PBEsol predicts that Mg₂Si(010) surface in Pnma (d_slab = 10.4 Å) has a work function φ of 4.0 eV.

SevenNet-l3i5 (machine-learned potential) predicts that phosphorus incorporated on the oxygen sublattice (PO) (next to 2 Ru) in Ba₂TiRuO₆ in P4/mmm (1 of 18 replaced) has a substitution energy E_sub of 4.3 eV.

PBEsol predicts that the (10-10) surface of Zn3Se2Te in P63mc (10.6 Å film) has an ionization potential of 5.2 eV.

PBEsol predicts that Ba4SbTe2Cl in I4/mmm has a lowest ω_opt(Γ) (< 0 if imaginary) of 32.37 cm-1.

r2SCAN predicts that Ce4Cu3PtIn2 in Amm2 has an average nearest-neighbor distance around Cu (CN = 9) of 2.945 Å.

r2SCAN predicts that cobalt incorporated on the aluminum sublattice (CoAl) in Rh2O3(II)-type Al₂O₃ (1 of 16 replaced) has a calculated energy separation between the highest filled and lowest empty states of 2.646 eV.

HSE06 predicts that CsHgBrI₂ in P2₁/m has an atomic volume of 51 Å^3/atom.

HSE06 gives a neutral vacancy on the oxygen sublattice (VO) (site 1 of 4) in Cd₃Sn₃WO₁₂ in R3 (simulation box of 38 atoms) a calculated max. energy gap near E_F of 2.458 eV and a calculated energy separation between the highest filled and lowest empty states of 2.458 eV.

HSE06 predicts that TaH₂(111) surface in Fm3̄m (d_slab = 15.6 Å) has a density of electronic states g(E) within roughly 0.2 eV on either side of the Fermi level of 0.311 states/eV per atom.

r²SCAN+D3(BJ)-ATM gives indium incorporated on the titanium sublattice (InTi) (site 1 of 2) in NbTi₃O₈ in C2/m (1 of 12 replaced) a density of electronic states g(E) within roughly 0.4 eV on either side of the Fermi level of 0.438 states/eV per atom.

r²SCAN+rVV10 gives a neutral vacancy on the oxygen sublattice (VO) (6-fold site) in Ba₃Y₂MoO₉ in P3̄m1 (simulation box of 30 atoms) a net spin magnetic moment per cell of 2 Bohr magnetons and a largest single-site spin moment (m_max) of 0.410 Bohr magnetons.

r2SCAN gives zirconium incorporated on the tantalum sublattice (ZrTa) in Ta₂Au in Fmmm (8.33% Zr doping) a length of lattice vector a of 3.720 Å, a b of 4.295 Å, a c lattice constant of 13.36 Å, an average distance from the impurity site to the 12 nearest atoms of 2.976 Å and a change in average atomic volume of 1.298 %.

r2SCAN gives Cd substituting for Ga in YPd5Ga in P4/mmm (1 in 4) a substitution energy E_sub of 1.9 eV.

PET-OMat-S (machine-learned potential) predicts that a neutral vacancy on the iridium sublattice (VIr) in IrCuAl₂ in Cmme (32-atom cell, chemical potentials of the pure elements) has a formation enthalpy of 3.2 eV.

HSE06 gives BaYPt₂(110) surface in P4/mmm (d_slab = 7.5 Å) (remark: doubtful: it includes the strain energy of another functional's geometry) a surface energy γ of 0.7 J/m^2.

vdW-DF2 predicts that ScCuSe2 in P3m1 has a calculated bandgap energy of 0.8 eV.

r²SCAN+D4 gives LaSbO₄(001) surface in C2/c (d_slab = 10.2 Å) an ionization potential of 5.8 eV.

BEEF-vdW gives a (100) film of YFe4Ge2 (about 7 Å thick) a net magnetization of 0.7 Bohr magnetons per atom.

r2SCAN predicts that zinc incorporated on the germanium sublattice (ZnGe) in BaMgAgGe₂ in I4̄m2 (1 of 18 replaced) has a substitution energy E_sub of 0.6 eV.

r2SCAN gives a neutral vanadium-on-copper antisite defect in quadruple perovskite AgCu₃V₄O₁₂ (simulation box of 40 atoms) a spin polarization P close to the Fermi level of 95.25 %, a net spin magnetic moment per cell of 4 Bohr magnetons and a largest single-site spin moment (m_max) of 1.113 Bohr magnetons.

PBEsol gives ZrRu3C in Pm-3m a density of electronic states g(E) within roughly 0.4 eV on either side of the Fermi level of 0.332 states/eV per atom.

MACE-MPA-0 (machine-learned potential) predicts that a neutral Li vacancy (8-fold site) in Li9NS3 in Pm-3m (52-atom cell, from the pure elements) has a formation enthalpy of -0.1 eV.

r2SCAN predicts that germanium incorporated on the silicon sublattice (GeSi) in Ca₂Pd₃Si in R3̄m (25% Ge doping) has a length of lattice vector a of 5.605 Å, a c lattice constant of 12.11 Å, an average distance from the impurity site to the 6 nearest atoms of 2.647 Å and a change in average atomic volume of 0.707 %.

r²SCAN+SOC predicts that selenium incorporated on the sulfur sublattice (SeS) in LiCNS in Pnma (1 of 16 replaced) (remark: doubtful: it includes the strain energy of another functional's geometry) has a substitution energy E_sub of 0.6 eV.